crystal & space group & case & method & remark & ionization energy [eV] \\
\hline
ordered In$_{0.5}$Ga$_{0.5}$Se$_{0.5}$Te$_{0.5}$ & P6$_3$mc & free-standing 2D crystal, 2 layers & r2SCAN+rVV10 & doubtful & 5.93 \\
ordered HfPtS$_{1.5}$Se$_{2.5}$ & - & free-standing 2D crystal & DFT (LDA) & doubtful & 5.72 \\
KNaEuNbO$_5$(100) & P4/nmm & 8.5 Å film & HSEsol & - & 5.24 \\
LaH$_2$Cl & - & neutral Cl vacancy in a sheet, 72-atom cell & DFT-PBEsol & doubtful & 4.16 \\